First-principles data

fluorinated monoclinic HfO2(-111), with 18.3 F per nm², F atom (bonded to B; one of 2 alike) of intact adsorbed BF3, coverage 0.76 per nm² | HSE06 ΔSCF on r²SCAN+rVV10 geometries (remark: not checked against measurements; the surface is metastable, as it has a lower form; a bond of the surface opens) | F 1s XPS chemical shift referenced to the F atom bonded to B in the free BF3 molecule -2.05 eV
niobium disilicide (P6_222, No. 180), Ti_Si defect | optB86b-vdW on r²SCAN geometries (remark: not checked against measurements) | Ti impurity formation energy, referenced to bulk Ti and bulk Si 0.95 eV